Q: What does r2SCAN+rVV10 give for Zn4PF5 in P31m?
A: The E_form is -1.9 eV/atom.

Task: estimate the r2SCAN meta-GGA result for BaCoZnAs2 in I-4m2, no. 119.
Answer: rigidity modulus 27 GPa and Young modulus 70 GPa

Q: What does r2SCAN+rVV10 give for BiGeS4 in C2/m, no. 12?
A: The E_form is -0.3 eV/atom.

Q: What does r2SCAN+rVV10 give for HfNiAs2 in P4_2/mmc, no. 131?
A: The average volume per atom is 17 Å3/atom.